DFT results

r2SCAN+D3(BJ) gives neutral O at an interstitial site in Ga₅RuSc (P4/mmm) (28-atom simulation cell, with respect to the elemental phases) a defect formation enthalpy ΔHf of -2.4 eV.
HSE predicts that neutral antisite Pt on the Mo sublattice (site 3 of 5) in Ir₄Mo₅Pt₂W (Pmm2) (48-atom simulation cell, with respect to the elemental phases) (remark: doubtful: it includes the strain energy of another functional's geometry) has a defect formation enthalpy ΔHf of 0.0 eV.
LDA gives a neutral vacant Na site in NaHSe (sodium hydrogen selenide) (Ama2) (24-atom simulation cell, with respect to the elemental phases) (remark: doubtful: it includes the strain energy of another functional's geometry) a defect formation enthalpy ΔHf of 3.5 eV.
HSE predicts that a neutral vacant Ni site (site 2 of 4) in Ni₉SbTi₂ (P4/mmm) (48-atom simulation cell, with respect to the elemental phases) (remark: doubtful: it includes the strain energy of another functional's geometry) has a defect formation enthalpy ΔHf of 2.1 eV.
PET-MAD-S 1.6 (machine-learned potential) predicts that a neutral Pd interstitial in Y4Pd3Cu (Pmm2) (32-atom cell, from the pure elements) has a defect formation enthalpy ΔHf of -0.3 eV.
SG4 predicts that a neutral vacant P site in Ge₃P₄ (P-43m) (28-site supercell, μ_Ge at the Ge-rich limit) (remark: doubtful: it includes the strain energy of another functional's geometry) has a defect formation enthalpy ΔHf of 1.8 eV.
r²SCAN predicts that a neutral vacant O site in BiLa₂O₂ (I4/mmm) (25-atom simulation cell, with respect to the elemental phases) has a defect formation enthalpy ΔHf of 6.1 eV.
HSE gives a neutral native Sc interstitial in Pd₅ScSi (P4/mmm) (28-atom simulation cell, with respect to the elemental phases) (remark: doubtful: it includes the strain energy of another functional's geometry) a defect formation enthalpy ΔHf of -0.6 eV.